First-principles data

clean Co(0001) surface, surface Co atom (bonded to 9 Co, and to C of the adsorbate; 0.1 Å above the adsorbate-free surface's top heavy atom; one of 3 alike) beside reacted ZnMe2 (split into CH3Zn (on Co) and CH3 (on Co)), adsorbate coverage of 1.19 per nm² by r2SCAN ΔSCF on r2SCAN+rVV10 geometries (remark: its lab check passed, but had no case like this; its calibration, in a metal, may not carry over; other products may be lower; about the mean of a spin-split line) -> core-level Co 2p3/2 binding energy (from the Fermi level, calibrated to one measured line) 778.35 eV
clean Cu(111) surface, Co atom (bonded to 4 C, and to 3 Cu of the surface; one of 2 alike) of intact adsorbed dicobalt hexacarbonyl tert-butylacetylene, adsorbate coverage of 0.67 per nm² by RPBE ΔSCF on r2SCAN+rVV10 geometries (remark: its lab check passed, but had no case like this; partly dissociated, with a bond stretched by over 18%; its calibration, in a metal, may not carry over; less sure for a transition metal in a compound) -> core-level Co 2p3/2 binding energy (from the Fermi level, calibrated to one measured line) 779.42 eV
adsorbate-free (111) surface of CoSi<sub>2</sub> with Si/Co/Si as its top three atomic layers, surface Co atom (bonded to 7 Si, and to Br of the adsorbate; 0.5 Å below the adsorbate-free surface's top heavy atom; one of 2 alike) beside reacted SiBr4 (split into Br2Si (on Co and Si) and 2 × Br (on Co and Si)), adsorbate coverage of 0.91 per nm² by PBEsol ΔSCF on r2SCAN+rVV10 geometries (remark: its lab check passed, but had no case like this; its calibration, in a metal, may not carry over; other products may be lower) -> core-level Co 2p3/2 binding energy (from the Fermi level, calibrated to one measured line) 778.35 eV
(2×2)-O_fcc/Ir(111) at θ_O = 0.25, Co atom (in C3CoNO4; bonded to N, 2 C and O, and to Ir of the surface) of reacted Co(CO)3(NO) (split into C2CoNO3 (on Ir) and CO (on Ir and O)), adsorbate coverage of 0.98 per nm² by RPBE ΔSCF on r2SCAN+rVV10 geometries (remark: its lab check passed, but had no case like this; its calibration, in a metal, may not carry over; other products may be lower; less sure for a transition metal in a compound) -> core-level Co 2p3/2 binding energy (from the Fermi level, calibrated to one measured line) 778.94 eV
clean Mo(110) surface, Co atom (in C5H5Co; bonded to 5 C, and to 4 Mo of the surface) of the adsorbed product of the step CoCp2 → Co(C5H5)* + C5H5*, adsorbate coverage of 0.89 per nm² by PBEsol ΔSCF on r2SCAN+rVV10 geometries (remark: its lab check passed, but had no case like this; its calibration, in a metal, may not carry over; the product may have lower forms; less sure for a transition metal in a compound) -> core-level Co 2p3/2 binding energy (from the Fermi level, calibrated to one measured line) 778.63 eV
bare TiN(100), Co atom (in C6H5CoO; bonded to 6 C, and to Ti of the surface) of the adsorbed product of the step CoCp(CO)2 → Co(C5H5)(CO)* + CO*, coverage 0.86 per nm² by r2SCAN ΔSCF on r2SCAN+rVV10 geometries (remark: its lab check passed, but had no case like this; its calibration, in a metal, may not carry over; the product may have lower forms; less sure for a transition metal in a compound) -> core-level Co 2p3/2 binding energy (from the Fermi level, calibrated to one measured line) 778.79 eV